r2SCAN50 run on Mo4S5Te3 in Pm (remark: doubtful: the cells may be in different spin or electronic states, so their differences needn't come from the stated change) finished: calculated widest gap near the Fermi level = 2.542 eV, calculated gap between filled and empty levels = 2.542 eV
HSEsol run on Rb2MgMnF6 in Fm-3m, calcium replacing magnesium (Ca_Mg), 1 in 4 finished: calculated widest gap near the Fermi level = 5.272 eV, calculated gap between filled and empty levels = 5.272 eV, net spin moment of the cell = 20 μB, largest spin moment on one atom = 4.464 μB
M11-L run on HgZn2Te3 in Cc finished: calculated widest gap near the Fermi level = 1.781 eV, calculated gap between filled and empty levels = 1.781 eV
TASK run on chalcopyrite CdSnAs2 in I-42d finished: calculated widest gap near the Fermi level = 0.396 eV, calculated gap between filled and empty levels = 0.396 eV [experimental value: band gap = 0.26 eV (chalcopyrite)]
HSE06 run on InGa6P7 in P1, germanium replacing phosphorus (Ge_P) (site 4 of 4), 1 in 21 finished: calculated widest gap near the Fermi level = 2.015 eV, calculated gap between filled and empty levels = 0.000 eV
HSE06 run on Al6AsSb5 in Cm, neutral As-on-Sb antisite (site 5 of 5), 48-atom cell finished: calculated widest gap near the Fermi level = 1.470 eV, calculated gap between filled and empty levels = 1.470 eV
LDA run on LiTl2GaF6 in P-3m1 finished: calculated widest gap near the Fermi level = 4.567 eV, calculated gap between filled and empty levels = 4.567 eV
DD-RSH-CAM run on alpha-WO3 in P4/ncc, gold replacing tungsten (Au_W), 1 in 8 (remark: doubtful: the run may have ended in a false, metastable or unconverged electronic or spin state) finished: calculated widest gap near the Fermi level = 1.213 eV, calculated gap between filled and empty levels = 0.000 eV [experimental value: undoped WO3 (P21/c): band gap = 2.7 eV (indirect)]
r2SCAN run on pyrite-type GeN2 in Pa-3, Na substituting for Ge, 1 in 8 finished: calculated widest gap near the Fermi level = 2.158 eV, calculated gap between filled and empty levels = 0.000 eV
HISS run on Ga3AlSe2S2 in P3m1, neutral gallium-on-aluminum antisite (Ga_Al), 32-atom cell finished: calculated widest gap near the Fermi level = 2.271 eV, calculated gap between filled and empty levels = 2.271 eV
HSE06 run on AlPSiS, neutral silicon vacancy (V_Si) in a sheet, 48-atom cell finished: calculated widest gap near the Fermi level = 1.543 eV, calculated gap between filled and empty levels = 0.727 eV, net spin moment of the cell = 2 μB, largest spin moment on one atom = 0.200 μB
mBEEF run on SiTe in Cmc21 finished: calculated widest gap near the Fermi level = 0.804 eV, calculated gap between filled and empty levels = 0.804 eV [experimental value: SiTe (amorphous): optical gap = 1.24 eV (mobility edge to mobility edge transition, pump-probe reflectivity)]
RS-DDH run on Cd2Zn2S3Se in P2 finished: calculated widest gap near the Fermi level = 2.558 eV, calculated gap between filled and empty levels = 2.558 eV
HSE06 run on BaMoO4 in I41/amd finished: calculated widest gap near the Fermi level = 5.545 eV, calculated gap between filled and empty levels = 5.545 eV [experimental value: BaMoO4 (scheelite, I41/a): optical gap = 4.3 eV (powder, solid-state synthesis at 900 C, crystallite size 154 nm, UV-Vis absorption)]
DD-RSH-CAM run on InAl3P2As2 in Amm2 finished: calculated widest gap near the Fermi level = 1.629 eV, calculated gap between filled and empty levels = 1.629 eV
DD-r2SCANH run on Hf2SnSSe5 in P3m1, neutral selenium vacancy (V_Se) (site 2 of 5), 36-atom cell (remark: doubtful: the moment doesn't fit the electron count, so bands are partly filled on this k-mesh) finished: calculated widest gap near the Fermi level = 0.368 eV, calculated gap between filled and empty levels = 0.000 eV, net spin moment of the cell = 1.5 μB, largest spin moment on one atom = 0.159 μB